Calculated properties

lanthanum scandium fluoride LaScF6 (Fm-3m)
functional: HSE06 hybrid DFT
calculated least direct gap: 9.30 eV
calculated band gap with spin-orbit coupling: 9.24 eV